Simulation summary

Crystal	Space group	Theory	Enthalpy of formation [eV per atom]
tetragonal PtTiCuAl	P42/mmc	optPBE-vdW	-0.53
monoclinic La4BiAsSb2	P2/m	HSE06	-1.52
monoclinic Mg2AlGa3O8	Cm	PBEsol	-2.33
monoclinic Mg2Mn2S3Te	Pm	HSE06	-1.17